DFT results

- the reaction Mo(Cp)* + O* → Mo* + cyclo[CH(O)CHCHCHCH]* on Mo(321): optB88-vdW//rev-vdW-DF2 (remark: the same calculation in rev-vdW-DF2 missed its lab check; only an estimate, as no saddle converged) activation energy relative to the separately adsorbed reactants 2.25 eV
- reaction acac* + HI* → Hacac* + I* on Ru(0001), Hacac: acetylacetone (enol), acac: acetylacetonate: optB88-vdW//rev-vdW-DF2 (remark: the same calculation in rev-vdW-DF2 missed its lab check; a lower minimum lies just before the saddle; the top lies below the separated reactants or products) activation energy relative to the separately adsorbed reactants -0.07 eV